DFT results

PBEsol on r2SCAN+rVV10 geometries predicts that a vacuum-separated Hf0.5Zr0.5O2 (111) slab containing 5 cation planes and constructed from the non-centrosymmetric orthorhombic structure (space group Pca2_1) (polarization along c, alternating Hf and Zr planes, 1 × (O²⁻ added at +P, O²⁻ taken off at −P) per 45 Å² cell) (remark: not checked against measurements) has a vacuum level at the polarization's positive face minus that at its negative face of 0.25 eV.